First-principles data

Formula, Space group, Theory, Remark, E_form [eV atom⁻¹]
hexagonal Ni₄SiAs₃, P6̄m2, HSE, doubtful: it includes the strain energy of another functional's geometry, -0.4